1T-hafnium(IV) sulfide (P-3m1) was studied in LDA, where its volume equals 20.7 A^3/atom. Within rigid-ion Morse (force field), Ge3SiO8 (P2) (-1% biaxial strain in the (001) plane) is found to have a strain energy of 2.132 meV per atom and a direction-averaged in-plane stress σip (positive for tension) of -3.866 GPa. Within GGA-PBE, a 2D sheet of Br2CuLi (in-plane uniaxial ε = -1%, ⊥ shortest lattice translation) is found to have a mean nearest-neighbour distance of 2.518 Å, a distance between the outermost atomic planes of 2.817 Å, a distance from copper to the closest atom in its first coordination shell of 2.517 Å, a largest Cu–ligand distance in the first coordination shell of 2.520 Å and an in-plane lateral strain of 0.044 %. MgO6Sr2Te (P4/mmm) (at a pressure of 2 GPa) was studied in SevenNet-0 (machine-learned potential), where its volume equals 13.0 A^3/atom. BiAlO3 (R-3) (at 4.5 GPa) was studied in HSE, where its theoretical lowest direct bandgap equals 4.184 eV. Within rev-vdW-DF2, GeMg3O4 (Cm) (remark: doubtful) is found to have a directional harmonic mean hole mass ⟨1/mh*⟩⁻¹ of 2.299 m0. Within SevenNet-0+D3(BJ) (machine-learned potential), BiSbSeTe2 (P21/m) (biaxially strained by +2.4% in the (010) plane) (remark: without LO-TO splitting) is found to have an ω_max(Γ) of 166 cm-1. AgPdTi2 (Pmm2) was studied in EAM (force field) (remark: without LO-TO splitting), where its ω_max(Γ) equals 252 cm-1. aluminium nitride (biaxially strained by -1% in the (0001) plane) was studied in MEAM (force field), where its strain energy equals 2.398 meV per atom and its direction-averaged in-plane stress σip (positive for tension) equals -3.745 GPa. InAlO3 (R3c) was studied in GGA-PBEsol, where its directional harmonic mean hole mass ⟨1/mh*⟩⁻¹ equals 2.686 m0. N2SrZn2 (P2/m) (uniaxial strain ε = +0.8% along [100]) was studied in r²SCAN, where its volume equals 14.9 A^3/atom. Within LDA, MgZnO2 (P-4m2) (+3.6% shear strain between [100] and [001]) is found to have a static dielectric constant of 7.1.